Task: estimate the r²SCAN result for tetragonal ordered Mg₀.₂Cd₀.₈S in I4̄.
Answer: V/N 24.8 A^3/atom

Q: What does HSE give for rhombohedral In₃Ga₂As₄Bi in R3m (remark: doubtful: it includes the strain energy of another functional's geometry)?
A: The formation energy per atom is -0.26 eV per atom.

Q: What does GGA-PBEsol give for orthorhombic CuPtAl₂ in Pmmm?
A: The density of states within about 0.2 eV of the Fermi energy is 0.281 states/eV per atom, the average vF is 8.066 10⁵ m/s, the VRH shear modulus G is 38.36 GPa, the Young's modulus E in the Hill approximation is 106.5 GPa, the isotropically averaged Drude plasma energy is 6.500 eV and the direction-averaged resistivity scaling figure of merit (ρ0λ) is 10.61 10⁻¹⁶ Ω m².

Q: What does LDA give for rhombohedral CdTiN₂ in R3̄m?
A: The V/N is 11.0 A^3/atom.

Task: estimate the r²SCAN result for tetragonal YCuOSe in P4/nmm (P = 5 GPa) (remark: without LO-TO splitting).
Answer: ω_max(Γ) 551 cm^-1

Task: estimate the GGA-PBEsol result for Ag in Fm-3m (+2% uniaxial strain along [110]).
Answer: electron-phonon resistivity at 300 K 1.7 μΩ cm
Experiment gives unstrained Ag (Fm-3m) a resistivity of 1.6 μΩ cm (bulk).

Q: What does GGA-PBEsol give for tetragonal KBTiO₄ in I4̄?
A: The V/N is 14.7 A^3/atom.

Task: estimate the PET-OMAD-S (machine-learned potential) result for β-Bi₂Pd (remark: without LO-TO splitting).
Answer: ω_max(Γ) 106 cm^-1

Q: What does WC give for tetragonal Mg₂Sr in I4₁/amd?
A: The calculated bandgap energy is 0.00 eV.

Q: What does r²SCAN give for trigonal ordered Sc₀.₅Al₀.₅N in P3m1 ((0001) plane strained biaxially by -0.8%)?
A: The V/N is 12.3 A^3/atom.

Q: What does r2SCAN+D3(BJ)+SOC give for tetragonal ordered Ba₀.₅Sr₀.₅In₀.₇₅Ga₀.₂₅Al in I4mm?
A: The density of states within about 0.4 eV of the Fermi energy is 0.279 states/eV per atom.

Q: What does revTPSS give for chalcopyrite CuBSe₂ ((100) plane strained biaxially by -4.5%)?
A: The calculated bandgap energy is 1.14 eV.